* cubic SrTiO3 in Pm-3m: HSE06 calculated energy gap 3.3 eV; vs experiment: band gap 3.25 eV (perovskite, indirect)
* Hf2SnS6 in C2/m, atomically thin sheet, 1 layer: rSCAN calculated energy gap 1.4 eV